PBEsol gives KAu3Sn3(001) [Pmmn] (9.3 Å thin film) an E_surf of 0.6 J/m². r2SCAN predicts that MnFe3Co(110) [Imm2] (4.0 Å thin film) (remark: doubtful: it includes the strain energy of another functional's geometry) has an E_surf of 2.0 J/m². SG4 predicts that the (110) surface of Sc5Ir4Ga [P4/mmm] (9.1 Å film) (remark: doubtful: it includes the strain energy of another functional's geometry) has an E_surf of 1.8 J/m². r2SCAN gives VPt4Pd2(110) [C2/m] (7.0 Å thin film) an E_surf of 1.9 J/m². r²SCAN+rVV10 predicts that RhCu4Al5(110) [P4/m] (9.3 Å thin film) has an E_surf of 1.9 J/m². PBEsol predicts that YAsS(010) [Pnma] (5.7 Å thin film) has an E_surf of 1.4 J/m². PBEsol predicts that HfFe4Ge2(100) [P42/mnm] (6.9 Å thin film) has an E_surf of 2.3 J/m². LDA predicts that the (100) surface of BaAg2SiSe2Te2 [C2] (14.7 Å film) (remark: doubtful: it includes the strain energy of another functional's geometry) has an E_surf of 0.3 J/m².